1. PtAu2Zn (space group No. 119): PBEsol mean density of states in a window of roughly ±0.4 eV centred on EF 0.266 states/eV per atom
2. InGaSe2 (space group Imm2), sheet, 2 layers: r2SCAN+D3(BJ) cleavage energy 0.26 J/m2
3. Ba6Cu3Al2Ga19 (space group No. 5), mid pair: rev-vdW-DF2 mean density of states in a window of roughly ±0.4 eV centred on EF 0.346 states/eV per atom
4. Ag7Cu (space group No. 139), neutral copper-on-silver antisite (Cu_Ag) (next to 8 Ag and 4 Cu), calculated in a cell of 32 atoms: PBEsol mean density of states in a window of roughly ±0.4 eV centred on EF 0.282 states/eV per atom